HfO2(-111) (monoclinic, hydroxylated, 2.3 terminal OH nm⁻² + 2.3 bridging OH nm⁻²), surface O atom (bonded to 3 Hf, and to Si of the adsorbate; 1.0 Å below the adsorbate-free surface's top heavy atom) beside the adsorbed product of the step O-H* + Si(nPr)Cl3 → O-Si(nPr)Cl2* + HCl, adsorbate coverage of 0.76 per nm² by PBEsol ΔSCF on r2SCAN+rVV10 geometries (remark: its lab check passed, but had no case like this; the product may have lower forms) → O 1s binding energy (referenced to the vacuum level of the adsorbate-free surface, calibrated to one measured line) 535.81 eV, O 1s binding energy shift relative to the substrate peak 0.46 eV